Simulation summary

Task: estimate the r²SCAN result for the Σ7 (111) twist grain boundary in diamond-cubic Si (remark: not checked against measurements; may depend on the cell's size).
Answer: work of separation relative to the crystal's relaxed free surfaces 2.52 J/m^2

Task: estimate the HSE06 on r²SCAN geometries result for a Zn atom (neighbours O at 1.88, 1.96, 2.00 and 2.00 Å; nearest metal In at 3.07 Å; 2.68 Å from the defect) at interstitial H (charge 0; as H on metal; nearest metals Zn at 1.8 Å, Ga at 2.0 Å, Zn at 2.7 Å, In at 3.1 Å and Ga at 3.1 Å) in a-InGaZnO4 (cooling rate 270 K/ps) (remark: a learned potential made the glass; the structure isn't a minimum in HSE06; this form is never the stable one in HSE06).
Answer: s-channel spin population in the atom's projector augmented-wave sphere -0.002 electrons, np↑ − np↓ within the atomic PAW sphere -0.002 electrons and d-orbital spin population in the atom's PAW sphere 0.000 electrons

Q: What does r²SCAN give for gold on the hafnium site in m-HfO2 (spin magnetic moments of 0 and 1 μB in charge states -3 and -4, respectively) (remark: it has rearranged away from the named sites; one charge is never the lowest (negative U); from an extrapolated curve; such values missed their lab check)?
A: The Franck–Condon energy EFC in final charge state -4, from the ground-state geometry of initial charge state -3 is 1.41 eV and the Huang-Rhys parameter for charge state -4, from the relaxed geometry of charge state -3 is 69.

Q: What does HSE06-D3//r²SCAN+rVV10 give for tBuOH adsorbed on α-cristobalite SiO2(101) with 4.9 single silanols per nm² (coverage 0.61 per nm², intact) (remark: the same calculation in r2SCAN+rVV10 missed its lab check)?
A: The energy of adsorption, negative when adsorption is favorable is -0.97 eV.

Task: estimate the RPBE ΔSCF on r²SCAN+rVV10 geometries result for a surface Co atom (bonded to H and 9 Co, and to Si of the adsorbate; 0.1 Å above the adsorbate-free surface's top heavy atom) beside reacted SiHCl3 (split into Cl2Si (on Co), H (on Co) and Cl (on Co)) on adsorbate-free Co(0001) (coverage = 1.19/nm2) (remark: its lab check passed, but had no case like this; other products may be lower; about the mean of a spin-split line).
Answer: Co 2p3/2 binding energy shift relative to the substrate peak -0.05 eV

Task: estimate the r²SCAN on r²SCAN+rVV10 geometries result for a C atom (bonded to 3 H and C; one of 4 alike) of intact adsorbed Zr(NEtMe)4 on clean α-Al2O3(0001) surface (coverage = 0.73/nm2).
Answer: Bader charge on C in the ground state -0.03 e, Bader charge of C with the core hole (hole charge included) -1.11 e, Bader electrons gained by the adsorbate upon core-hole creation (overestimates the charge transfer) 0.10 and spread of the C 1s initial-state shifts across like atoms (highest minus lowest) 0.40 eV

Q: What does ωB97X-D3(BJ) give for SiHCl3 + SiCl3 → SiHCl2 + SiCl4 (abstraction, gas phase)?
A: The entropy of reaction at 298 K and 1 bar is -6.0 J/(mol K) and the reaction zero-point energy change ΔE_ZPE is -2.0 kJ mol⁻¹.

Task: estimate the r²SCAN result for C/NiAl(110), CsCl-type substrate, C coverage of 7.5 atoms/nm² after random deposition and anneal (averaged over 2 configurations, surface cell area 93 Å²).
Answer: mean interatomic distance of bonded Al–C pairs linking added atoms and substrate 2.08 Å and mean interatomic distance of bonded Ni–C pairs linking added atoms and substrate 2.01 Å